At the GGA-PBE level, a TiO(10-10) slab (P-62m, No. 189) (film 15.6 angstroms in thickness) shows a density of states within about 0.2 eV of the Fermi level of 0.418 states/eV per atom.